Computed values

Compound; Space group; System; Theory; Remark; Result; measured
CoNiGeSi; Pmm2; +0.8% uniaxial strain along [001]; GGA-PBE; doubtful: it relaxed to a cell whose proportions differ from the given one's by over 8%; "density of states N(E) averaged over approximately E_F ± 0.2 eV 0.572 states/eV per atom; average band velocity magnitude at E_F 2.935 10⁵ m/s; ΔE vs. the undeformed cell 0.648 meV/atom; stress along the uniaxial loading direction (positive for tension) 2.133 GPa"; -
BaSrGa4 intermetallic; Pmmm; -; MACE-MPA-0 (machine-learned potential); -; "shear modulus (VRH average) 26.83 GPa; E_Hill 64.37 GPa"; -
hafnium indium nitride (Hf3InN4); Pm-3m; -; MACE-MPA-0 (machine-learned potential); -; average volume per atom 11.9 A^3/atom; -
tantalum vanadium oxide (Ta3VO10); Amm2; strained +4.5% in shear between [001] and [100]; GGA-PBE; doubtful; hole effective mass (harmonic mean over directions) 8.296 m_0; -
HInO2; Pmn21; -1.5% uniaxial strain along [001]; GGA-PBEsol; -; effective mass of electrons 0.23 m_0; -
indium gallium nitride (InGaN2); P3m1; uniaxial strain ε = -3% along [1-100]; GFN1-xTB (tight binding); -; "ΔE vs. the undeformed cell 4.452 meV/atom; stress along the uniaxial loading direction (positive for tension) -3.185 GPa"; -
potassium manganese tin oxide (K2MnSn2O6); C2221; -; r²SCAN; -; maximum local spin moment 4.470 Bohr magnetons; -
Co2NiSi6; P-3m1; -; GGA-PBE; -; density of states N(E) averaged over approximately E_F ± 0.2 eV 0.228 states/eV per atom; -
WReS4; P-6m2; -; rev-vdW-DF2; -; average volume per atom 17.8 A^3/atom; -
MoSeTe; -; nanosheet, in-plane uniaxial ε = +1.5%, ⊥ shortest lattice translation, other dimensions kept constant; HSE06@PBE; -; calculated minimum direct energy gap 1.642 eV; -
Ga3AlP2As2; P3m1; -; GGA-PBEsol; -; heat of formation -0.39 eV per atom; -
Co6Pd intermetallic; C2/m; (100)-plane biaxial strain: -3%, cell clamped out of plane; GGA-PBE; -; magnetic moment 1.43 μ_B/atom; -
magnesium zinc sulfide (MgZn3S4); P3m1; in the CdZn3S4 lattice; PET-MAD-S 1.6+D3(BJ) (machine-learned potential); -; bulk elastic modulus 64 GPa; -
rutile CoF2; -; -; WC; -; calculated band gap E_g 0.41 eV; -
CdI2-type HfSe2; -; -; PBE+D3(BJ); -; "length of lattice vector a 3.713 Å; lattice parameter c 6.083 Å; ρ 7.693 g/cm³; ⟨d_NN⟩ 2.666 Å"; a = 3.75 Å (hexagonal), density = 7.46 g/cm³
Hf2TiSe6; P-3m1; on the lattice of Hf2ZrSe6; HSE; -; calculated minimum direct energy gap 0.797 eV; -
Hg2PBr; R-3m; -; MACE-MPA-0 (machine-learned potential); -; average volume per atom 25.2 A^3/atom; -
W3RuCN3; P3m1; -; SevenNet-l3i5 (machine-learned potential); without LO-TO splitting; maximum zone-center phonon frequency (no LO-TO splitting) 724 1/cm; -
IrCo2Pt; C2/m; -1% biaxial strain in the (001) plane; PET-OMat-S (machine-learned potential); -; "ΔE vs. the undeformed cell 3.020 meV/atom; average in-plane stress (tensile positive) -3.662 GPa"; -
barium zirconium tin oxide (Ba2ZrSnO6); P4/mmm; -; GGA-PBE; doubtful; hole effective mass (harmonic mean over directions) 1.248 m_0; -
InSbPAs; Pmm2; -0.75% biaxial strain in the (010) plane; PET-OMAD-S (machine-learned potential); -; "ΔE vs. the undeformed cell 0.883 meV/atom; average in-plane stress (tensile positive) -0.927 GPa"; -
zirconium titanium oxide (ZrTiO4); Pmmm; uniaxial strain ε = -1% along [001]; PET-MAD-S 1.6 (machine-learned potential); -; average volume per atom 11.6 A^3/atom; -
chromium manganese silicide (Cr3MnSi4); R3; -; GGA-PBEsol; -; heat of formation -0.41 eV per atom; -
TaNbW2; C2/c; -; PET-OMAD-S (machine-learned potential); -; heat of formation -0.03 eV per atom; -